DFT results

We ran r2SCAN+rVV10 on clean InAs(110) with adsorbed OH (associative (non-dissociative) adsorption at 0.64 nm⁻²) (remark: this method missed its lab check) and found that its adsorption energy (negative if bound) is -2.25 eV.
When an O atom (bonded to 1 In, 1 Ga and 1 Zn; 2.80 Å from the defect) at an O vacancy holding one H (charge -1; as H on metal; the missing O was bonded to 1 In, 1 Ga and 1 Zn; nearest metals Ga at 1.5 Å, Zn at 1.7 Å, In at 2.3 Å, Zn at 3.0 Å and Zn at 3.3 Å) in low-density a-InGaZnO4 (ρ = 5.24 g/cm³) is calculated with DFT (r2SCAN) (remark: not checked against measurements; a learned potential made the glass; it may ionize in a larger cell; metals trap two of the electrons, and in HSE06 such forms are almost never as stable as charge +1; without the cell's charged background, about 0.2 eV higher per unit of positive charge; with the core hole its sign may differ), the initial-state O 1s binding-energy shift (relative to its element's mean in the defect-free film) is -0.73 eV and the initial-state O 1s binding-energy shift (relative to the same atom without the defect) is -0.03 eV.
We ran rev-vdW-DF2 on CH2OH adsorbate on D0₂₃-type ZrAl3(110), Al termination and found that its net Bader charge on the adsorbate is -0.85 e, its work function change on adsorption (one adsorbate per 1.47 nm²) is -0.46 eV and its highest harmonic wavenumber of the adsorbate is 3596 cm-1.
We ran ωB97M-V//r2SCAN+rVV10 on the reaction Zr(OH)3* + F* + H2O(g) → Zr(OH)4* + HF(g) at a top Zr atom (originally bonded to 6 F; already out on the surface, 6.4 Å from its lattice site) on F-terminated m-ZrO2(-111) (18.0 F nm⁻²) (reconstructed surface, 1.33 nm² cell) (remark: not checked against measurements; a state may be metastable; includes a rearrangement of the surface; the surface has many rebuilt forms, and lower ones may exist; the surface is metastable, as it has a lower form) and found that its reaction energy of the ligand's uptake is 0.24 eV.
We ran DFT (r2SCAN) on a vacancy–N defect pair (VP–NP) in cubic indium phosphide [F-43m, no. 216] (charge +1, C1 symmetry, local vibrational mode: the 3rd highest of 3) (remark: the structure may be metastable in r2SCAN) and found that its isotope shift of the harmonic wavenumber (¹⁵N in place of ¹⁴N at the defect's N) is -12.3 cm-1.
When H2 (one molecule) on pristine free-standing single-layer 1H-MoS2 is calculated with r2SCAN+rVV10 (remark: r2SCAN+rVV10 missed its lab check on the few such cases measured; one such state, which may not be the lowest), the energy relative to the free gas (dissociated and chemisorbed) is 2.86 eV.
We ran DFT (PBEsol) on interstitial O at the 1/2⟨111⟩ edge dislocation in Nb [Im-3m] (Burgers vector 1/2⟨111⟩, line along ⟨112⟩, glide plane (110), one defect per 8.0 Å of line) and found that its distance from O to its nearest atom (at the core) is 2.12 Å, its Löwdin charge of O (at the core) is -0.54 e, its distance of its best site from the core's centre is 2.3 Å and its excess Voronoi volume of its best site in the clean core is 3.2 %.
We ran DFT (PBEsol) on S diffusion along the Σ13 (431)[-111] symmetric tilt grain boundary in fcc Cu (remark: the same calculation in r2SCAN missed its lab check; may depend on the cell's width) and found that its activation energy including any defect formation (along [-111]) is 1.31 eV, its activation energy in the easiest direction minus the bulk's is -0.30 eV and its activation energy in the easiest direction minus the bulk's, plus the segregation energy is -1.31 eV.
We ran DFT (r2SCAN) on a P-for-Be substitution (PBe) in wurtzite beryllium oxide [P6_3mc, no. 186] (defect charge of +1) and found that its displacement of P from the lattice site is 0.15 Å.
When Pd on As's site in As2Se3 [C2/m] (on the 4i site with 3 Se neighbours at a mean 2.47 Å) is calculated with r2SCAN+rVV10 with HSE06 band edges (remark: a charge may not be stable; less sure for a partly filled d or f shell; may be too deep; this method missed its lab check), the transition level above valence band (+1/-1) is 0.39 eV and the transition level below conduction band (+1/-1) is 0.67 eV.
We ran RPBE//rev-vdW-DF2 on Rh(cyclo[CCH2CH2CHCHCH2CH2CH])(cyclopentadienyl) adsorbed on Rh(100) (remark: the same calculation in rev-vdW-DF2 missed its lab check; an adsorbate's ring lies on the surface, and has nearly left its metal) and found that its formation energy (against Rh(s), CH4(g) and H2(g)) is 15.26 eV.
When Mg on C's site next to O on C's site in C [Fd-3m] (charge -1, spin 1/2, about Cs symmetry, nucleus: C with 3 C at 1.48 to 1.50 Å and 1 Mg at 2.55 Å, with the most spin) is calculated with hybrid DFT (HSE06), the isotropic ¹³C hyperfine coupling a is 152 MHz, the axial ¹³C hyperfine coupling b (A∥ = a + 2b) is 77.8 MHz, the net spin on the atom (in its Voronoi cell) is 0.662 electrons, the net s spin on the atom (in its PAW sphere) is 0.035 electrons and the net p spin on the atom (in its PAW sphere) is 0.424 electrons.
When an adsorbed Ir cluster of 2 atoms on fluorinated alpha-Al2O3 (0001) having 15.3 F/nm² in bridging positions (putative global minimum, unreacted with the surface) is calculated with rev-vdW-DF2 (remark: the same calculation in r2SCAN+rVV10 missed its lab check), the binding energy per atom against isolated adatoms (positive if bound) is 2.42 eV, the energy to detach one atom as an isolated adatom is 4.84 eV, the energy per atom relative to the bulk metal is 5.12 eV and the binding energy per atom against free atoms (positive if bound) is 2.59 eV.
We ran PW6B95-D3(BJ)//ωB97X-D3(BJ) on the initial complex formed between VCl4 and CH3OH in the gas phase before protolytic cleavage to V(CH3O)Cl3 and HCl (doublet spin state) (remark: not checked against measurements) and found that its enthalpy at 298 K relative to the separated reactants is -45.5 kJ/mol.
When a Mn-for-Al substitution (MnAl) in 2H-aluminum nitride (charge 0, spin 2, about C3v symmetry, nucleus: N with 1 Mn at 1.91 Å and 3 Al at 1.91 Å, 1.91 Å from the atom with the most spin) is calculated with DD-PBE0 on HSE06 geometries, the isotropic ¹⁴N hyperfine coupling a is -3.29 MHz, the axial ¹⁴N hyperfine coupling b (A∥ = a + 2b) is -1.84 MHz, the quadrupole coupling eQVzz/h of ¹⁴N is 1.84 MHz and the net spin on the atom (in its Voronoi cell) is -0.074 electrons.
We ran harmonic transition-state theory on r2SCAN+rVV10//rev-vdW-DF2 on the reaction IrCl(CO)3* → Ir(CO)3* + Cl* on Ir(111) precovered with 15.5 Zn per nm² (1.03 nm² cell) (remark: the same calculation in rev-vdW-DF2 missed its lab check on clean surfaces' barriers; it may split as it lands; DFT didn't follow the whole path; may be too fast, as any rise to the separated fragments isn't counted) and found that its log10 of the forward rate constant in s⁻¹ (200 °C) is 10.6, its log10 of the forward rate constant in s⁻¹ (300 °C) is 11.0 and its log10 of the forward rate constant in s⁻¹ (400 °C) is 11.2.
We ran HSE06 ΔSCF on r2SCAN geometries on a Ga atom (neighbours O at 1.82, 1.88, 1.88, 1.99 and 2.18 Å; nearest metal Ga at 2.79 Å) in Ga2O3 in the amorphous state (quenched structure 7, no defects) (remark: not checked against measurements; a learned potential made the glass) and found that its core-level Ga 2p binding-energy shift (relative to its element's mean in the defect-free film) is -0.27 eV.
When a B–Al defect pair (BSi–AlSi) in 3C-silicon carbide [F-43m, no. 216] (3C polytype, charge -1, spin 1/2, about Cs symmetry, nucleus: C with 1 B at 1.86 Å and 3 Si at 1.88 to 1.89 Å, 2.74 Å from the atom with the most spin) is calculated with r2SCAN on HSE06 geometries, the net spin on the atom (in its Voronoi cell) is 0.148 electrons.
When amorphous W2C with one added W atom (starting positions at the largest voids, after relaxation, mean over sites) is calculated with PBEsol on r2SCAN geometries (remark: the same calculation in r2SCAN missed its lab check; a learned potential made the glass; the glass settled further at some sites; an estimate, as the glass settled further at some sites; a lower path may be missing; some hops don't start from their lowest state; single hops understate the barrier to diffusion), the solution energy at the easiest hop's saddle (against bulk W) is 3.00 eV.
When wurtzite ZnO with 8.33% Li and 8.33% Y on the cation sublattice (unstressed, disorder represented by a single Zn40Li4Y4O48 quasirandom cell) is calculated with r2SCAN+rVV10, the effective coordination number of Zn is 3.9, the mean bond length of Zn is 1.969 Å, the effective coordination number of Li is 3.9, the mean bond length of Li is 1.985 Å, the effective coordination number of Y is 4.2 and the mean bond length of Y is 2.149 Å.
When a Ga atom (bonded to 5 O; 3.75 Å from the defect) at interstitial H (charge +1; as a hydroxyl; nearest metals In at 2.5 Å, Ga at 2.5 Å, Ga at 2.7 Å, Ga at 3.1 Å and Ga at 3.1 Å) in amorphous In-Ga oxide (In:Ga = 1:1) is calculated with DFT (r2SCAN) (remark: not checked against measurements; a learned potential made the glass; includes a lasting rearrangement of the glass; without the cell's charged background, about 0.2 eV higher per unit of positive charge; with the core hole its sign may differ), the initial-state Ga 1s binding-energy shift (relative to its element's mean in the defect-free film) is 0.06 eV and the initial-state Ga 1s binding-energy shift (relative to the same atom without the defect) is 0.14 eV.
When a free-standing (111) slab of polar orthorhombic (Pca21) ZrO2 with 6 cation layers (polar c axis, 1×2 cell, 2 OH⁻ on the P+ face and 2 H⁺ on the P− face, 2 La_Zr + 1 V_O per 92 Å² cell, La in the outermost cation layer of the P+ face) is calculated with LDA on r2SCAN+rVV10 geometries (remark: not checked against measurements; sensitive to the arrangement of H), the change on doping in the vacuum-level step (polarization's positive face minus polarization's negative face) is -0.16 eV.
We ran LAK on r2SCAN geometries on AlN (space group P63mc) with 1.39% O occupancy of the N sites (6.7×10²⁰ O atoms per cm³) (periodically doped with neutral impurities, r2SCAN cell parameters from before doping, excluding SOC) (remark: not checked against measurements; the sampled k-points may miss some valleys) and found that its Fermi level above the conduction band edge (undoped host with as many electrons in jellium) is 0.723 eV.
When the band of the antisymmetric C-H stretch of CH2 bonded to two C (mixed with the C-H stretch of CH bonded to two C and Ir; 3 modes per cell) at the reacting site after the step O-H* + Ir(EtCp)(cod) → O-Ir(cod)* + EtCpH (cod = 1,5-cyclooctadiene) on SiO2(101) (α-cristobalite, 4.9 single silanols/nm²) (1.6 nm² per periodic cell) is calculated with DFT (PBEsol) (remark: such values missed their lab check in r2SCAN+rVV10; another conformer than in r2SCAN+rVV10; the product may have lower forms), the harmonic wavenumber (intensity-weighted mean) is 3011 cm-1.